We ran r2SCAN on an In atom (bonded to 6 O at 2.07 to 2.31 Å) in a-InGaZnO4 (cooling rate 3 K/ps) (defect-free quenched configuration #2) (remark: such values missed their lab check, which had only other elements; a learned potential made the glass) and found that its ¹¹⁵In NQCC (C_Q) is -232 MHz and its electric-field-gradient (EFG) asymmetry η is 0.61.